At the WC level, K₂MgZnF₆ (Fm3̄m, cubic) (remark: doubtful: it includes the strain energy of another functional's geometry) shows a mixing energy relative to KZnF₃ and KMgF₃ in the Pm3̄m structure of 1.576 meV/atom.